Simulation summary

crystal & space group & functional & result \\
\hline
Ti2Ru4SnGe & P4/mmm & r2SCAN meta-GGA & modulus of rigidity (G) 128 GPa; modulus of elasticity 325 GPa \\
hexagonal BaCuSbSr$_{2}$Te$_{2}$ & P6$_{3}$/mmc, #194 & DD-r2SCANH with spin-orbit coupling & smallest vertical gap relative to the band gap E$_{g}$, both from DD-r2SCANH 0.75 eV \\